Calculated properties

1. MgAuZn2 in I4/mmm, (100) surface, 4.0 Å film: DFT-r2SCAN surface energy σ 0.95 J m⁻²
2. Al3 Co3 Ni1 in R3m, no. 160, (11-20) surface, 5.3 Å film: MEAM (force field) surface energy σ 1.55 J m⁻²
3. C5 Ta1 Ti4 in I4/m, no. 87, (001) surface, 6.5 Å film: DFT-r2SCAN surface energy σ 1.78 J m⁻²
4. Al3 Ir2 La1 in Cmcm, no. 63, (110) surface, 18.5 Å film: HSE12 (remark: doubtful: it includes the strain energy of another functional's geometry) surface energy σ 1.70 J m⁻²